Computed values

Boltzmann equation in r2SCAN+rVV10 run on ZnSb2 in P21/c, #14, temperature: 300 finished: isotropic average of the lattice thermal conductivity tensor at room temperature (Boltzmann transport, r2SCAN meta-GGA) = 6.63 W/(m K), r2SCAN BTE phonon thermal conductivity κ_ph in the direction of poorest heat conduction at room temperature = 5.50 W/(m K), ratio of maximum to minimum directional lattice thermal conductivity at room temperature from the Boltzmann transport equation with the r2SCAN functional = 1.59, mean relative phonon linewidth at room temperature (BTE, r2SCAN) = 0.99 %, off-diagonal fraction κ_OD/κ_L at room temperature (BTE, r2SCAN) = 1.70 %
r2SCAN+rVV10 run on Al4GeSe3S in P1, #1 finished: theoretical density = 3.52 g/cc, energy above the convex hull of competing phases = 7 meV atom⁻¹, cohesive energy (E_coh) = 4.18 eV per atom
DFT-HSE06 run on ZnBe2N2 in P-3m1 finished: theoretical band-gap energy = 4.7 eV
DFT-r2SCAN run on Ba2Hf2Ge3O12 in P212121 finished: bulk modulus = 69 GPa
DFT-r2SCAN run on MgNb6O16 in P1, #1 finished: theoretical density = 5.02 g/cc, energy above the convex hull of competing phases = 49 meV atom⁻¹, cohesive energy (E_coh) = 6.59 eV per atom
PBE0 run on AcZrNbO6 in P312, #149 finished: theoretical smallest valence-to-conduction band separation at the same k-point = 6.22 eV, theoretical electronic band gap E_g with SOC included = 6.06 eV, theoretical density = 6.26 g/cc, energy above the convex hull of competing phases = 40 meV atom⁻¹
perturbation theory (r2SCAN) run on Cu6HfTaTe7I in Cm finished: ε_∞ used in AMSET = 8.2
PBEsol, with HSE06's band energies run on 2H-MoSe2 in P63/mmc, carriers: electrons finished: electron mobility μ_e along the most favorable axis, from full electron–phonon matrix elements = 84 cm²/Vs, electron mobility perpendicular to the c axis in a tetragonal, trigonal or hexagonal crystal = 84 cm²/Vs, electron mobility μ_n parallel to c (tetragonal, trigonal or hexagonal symmetry) = 79 cm²/Vs, density-of-states-mass-weighted electron mobility = 330 cm²/Vs, momentum relaxation time τ_m of electrons = 32 fs, absolute value of the Seebeck coefficient S at n = 10¹⁸ cm⁻³ (n-type, same model) = 560 uV/K
GW (G0W0@HSE06) run on Au3Sn2Ge3As6 in I-43m, #217, start: HSE06 finished: theoretical band-gap energy = 0.3 eV
DFT-r2SCAN run on thallium(I) orthovanadate (321) in I-43m, #217 (remark: perhaps lowered by a distortion) finished: surface energy = 0.2 J/m²
DFT-r2SCAN run on MgBe3Ge4S8Cl8 in Cc finished: theoretical density = 2.45 g/cc, energy above the convex hull of competing phases = 19 meV atom⁻¹, cohesive energy (E_coh) = 3.68 eV per atom
DFT-r2SCAN run on Be2Si9S20 in P-42m, #111, temperature: 300 finished: κ_L along the highest-κ direction at room temperature (r2SCAN, BTE) = 7.43 W/(m K), average LTC at room temperature excluding isotope scattering, from r2SCAN Boltzmann transport calculations = 4.06 W/(m K), 4-phonon to total scattering rate ratio for heat-carrying modes (phonon BTE, r2SCAN, 300 K) = 16.1 %, phonon MFP at 50% of cumulative κ_L at room temperature from the Boltzmann transport equation with r2SCAN = 17.4 nm, lattice thermal conductivity along the a axis at room temperature from the Boltzmann transport equation with r2SCAN = 2.19 W/(m K), κ_lat,b (300 K, BTE, r2SCAN) = 2.19 W/(m K)
DFT-r2SCAN run on BiSnTe in Imm2, #44 finished: theoretical density = 7.45 g/cc, energy above the convex hull of competing phases = 59 meV atom⁻¹, cohesive energy (E_coh) = 2.72 eV per atom, density of states at the Fermi energy = 0.02 per eV per atom
HSE06+D3 run on ZnGa2SnP4 in I-4, #82 finished: ΔE_f = -0.4 eV per atom
DFT-r2SCAN run on ScHfTa2Nb2O3N7 in Cm, #8 finished: theoretical smallest valence-to-conduction band separation at the same k-point = 1.86 eV
PBEsol with the coupling to phonons run on Sc2Hf4C7 in I4/mmm, #139 finished: linear specific heat coefficient = 9.15 mJ/(mol K²)
DD-r2SCANH with spin-orbit coupling run on AgI in P3221 finished: E_g^dir − E_g (DD-r2SCANH) = 0.27 eV
DFT-r2SCAN run on Hf3ZrC2 in R-3m finished: RMS Fermi velocity v_F,rms = 3.72 10⁵ m/s, a-axis plasma energy ħω_p = 3.76 eV, ω_p,b = 3.76 eV, plasma frequency ω_p along c = 2.94 eV, middle plasma frequency divided by the lowest = 1.3
strained cells' levels (r2SCAN, without spin-orbit coupling) run on lead iodide in P63/mmc, #194, temperature: 600, bands: hse06, carriers: holes, doping: 19 finished: hole deformation potential Ξ_h = 3.1 eV
vdW-DF-cx run on RuAsSe in Pc, #7 finished: theoretical band-gap energy = 0.7 eV
DFT-r2SCAN run on Cs2TiO3 in Cmce finished: shear modulus G = 14 GPa, elastic modulus (E) = 37 GPa
an optimally tuned hybrid with spin-orbit coupling run on CuGa2F7 in C2/c finished: theoretical band-gap energy = 5.4 eV
DFT-r2SCAN run on Tb4Ti3O12 (010) in P-1, #2 finished: surface energy = 1.1 J/m²
the bands' velocities (r2SCAN, with PBEsol's spin-orbit correction) run on Y2SbTe3 in P-4m2, #115, spin-orbit: if heavy finished: plasma frequency ω_p (r²SCAN, with any spin-orbit correction) = 4.78 eV
DFT-r2SCAN run on KSrNbWO6 in Pmmm, #47 finished: minimum plasma frequency over polarization directions = 4.15 eV, second-highest principal plasma energy divided by the highest = 0.84, solar absorptance of a flat surface = 35 %, visible light transmittance of a film 10 nm thick = 94 %, plasmonic quality factor −ε_1/ε_2 at 633 nm = 3.35, reflectivity at 633 nm = 77 %
DFT-r2SCAN run on Mn2FeC in P21/c, (011) surface finished: surface energy = 2.0 J/m²
DFT-r2SCAN run on dimolybdenum boride (012) in Fddd, #70 finished: workfunction = 4.4 eV
DFT-r2SCAN run on MoON in Pmmn, #59 finished: ΔE_f = -0.9 eV per atom
DFT-HSE06 run on Sm3RhO7 in Cmcm (remark: 4f levels left out) finished: theoretical smallest valence-to-conduction band separation at the same k-point = 1.20 eV
DFT-r2SCAN run on SiPo2 in P21/c finished: shear modulus G = 9 GPa, elastic modulus (E) = 22 GPa
DFT-HSE06 run on LiWAs in F-43m, #216 finished: theoretical band-gap energy = 0.0 eV
r2SCAN+rVV10 run on RbCuTeS3 in P213 finished: theoretical density = 3.42 g/cc, energy above the convex hull of competing phases = 33 meV atom⁻¹, cohesive energy (E_coh) = 3.29 eV per atom